Computed values

a-Ga-Zn-O (cation ratio Ga:Zn = 1:1), O atom (bonded to 3 Ga; 3.88 Å from the defect) at an O vacancy holding one H (charge +1; as H on metal; the missing O was bonded to 1 Ga and 2 Zn; nearest metals Zn at 2.0 Å, Ga at 2.1 Å, Zn at 2.3 Å, Ga at 2.9 Å and Ga at 3.2 Å)
functional: LAK on r²SCAN geometries
remark: such values missed their lab check; a learned potential made the glass
quadrupole coupling C_Q of ¹⁷O: 5.03 MHz

amorphous In-Ga oxide (In:Ga = 1:5), O atom (bonded to 1 In and 2 Ga at 1.86 to 2.04 Å), defect-free, quenched sample 7
functional: LAK on r²SCAN geometries
remark: such values missed their lab check; a learned potential made the glass
quadrupole coupling C_Q of ¹⁷O: 4.80 MHz

amorphous mixed oxide of indium, gallium and zinc in the atomic proportions 2:1:2, O atom (bonded to 3 In; 3.94 Å from the defect) at interstitial H (charge +1; as a hydroxyl; nearest metals Zn at 2.5 Å, In at 2.7 Å, Zn at 2.7 Å, In at 2.8 Å and In at 3.5 Å)
functional: HSE06 on r²SCAN geometries
remark: such values missed their lab check; a learned potential made the glass; includes a lasting rearrangement of the glass; the sign means little, as η is near 1
quadrupole coupling C_Q of ¹⁷O: -3.02 MHz

amorphous mixed oxide of indium, gallium and zinc in the atomic proportions 1:4:1, O atom (bonded to 3 Ga; 2.33 Å from the defect) at interstitial H (charge -1; as H on metal; nearest metals Ga at 1.8 Å, In at 1.9 Å, Ga at 2.2 Å, Ga at 3.2 Å and Ga at 3.3 Å)
functional: LAK on r²SCAN geometries
remark: such values missed their lab check; a learned potential made the glass; usually not the lowest form at this charge; includes a lasting rearrangement of the glass
quadrupole coupling C_Q of ¹⁷O: 5.24 MHz

amorphous Ga-Zn oxide (Ga:Zn = 5:1), O atom (bonded to 3 Ga at 1.85 to 1.92 Å), defect-free, quenched sample 5
functional: LAK on r²SCAN geometries
remark: such values missed their lab check; a learned potential made the glass
quadrupole coupling C_Q of ¹⁷O: 4.89 MHz

amorphous InGaZnO4 (cooled at 270 K/ps), O atom (bonded to 2 In and 2 Ga; 3.29 Å from the defect) at an O vacancy holding one H (charge -1; as H on metal; the missing O was bonded to 1 In, 1 Ga and 2 Zn; nearest metals Ga at 1.7 Å, Zn at 1.9 Å, In at 2.1 Å, Zn at 2.2 Å and Zn at 3.4 Å)
functional: LAK on r²SCAN geometries
remark: such values missed their lab check; a learned potential made the glass; metals trap two of the electrons, and in HSE06 such forms are almost never as stable as charge +1
quadrupole coupling C_Q of ¹⁷O: 2.41 MHz

a-In-Ga-O (cation ratio In:Ga = 1:1), O atom (bonded to 2 In and 1 Ga; 2.14 Å from the defect) at interstitial H (charge -1; as a hydroxyl; nearest metals In at 2.4 Å, Ga at 2.6 Å, In at 2.8 Å, Ga at 3.1 Å and Ga at 3.3 Å)
functional: r²SCAN
remark: such values missed their lab check; a learned potential made the glass; metals trap two of the electrons, and in HSE06 such forms are almost never as stable as charge +1
quadrupole coupling C_Q of ¹⁷O: 4.85 MHz
field-gradient asymmetry η: 0.77

amorphous Ga-Zn oxide (Ga:Zn = 2:1), O atom (of a hydroxyl; neighbours Ga at 1.86 Å (which has 3 O), Zn at 2.05 Å (4 O); H at 1.005 Å; 1.01 Å from the defect) at an O vacancy holding two H (charge +2; as one H on metal and a hydroxyl; the missing O was bonded to 2 Ga and 2 Zn; nearest metals Ga at 1.7 Å, Ga at 2.3 Å, Zn at 2.4 Å, Zn at 2.5 Å and Ga at 3.5 Å)
functional: HSE06 on r²SCAN geometries
remark: such values missed their lab check; a learned potential made the glass
quadrupole coupling C_Q of ¹⁷O: 4.66 MHz
field-gradient asymmetry η: 0.70